Simulation summary

Ba2 Fe2 O5 (Imma, #74), for T = 300 K | r2SCAN+U | lattice thermal conductivity κL: 2.0 W/(m·K) | lattice thermal conductivity κl in the absence of isotopic disorder: 2.0 W/(m·K) | lattice thermal conductivity of a polycrystal with 100 nm grains: 1.7 W/(m·K) | lattice heat diffusivity: 0.86 mm²/s | CV per unit volume: 2.37 MJ/(m³ K) | heat-capacity-weighted mean anharmonic linewidth relative to frequency (%): 7.1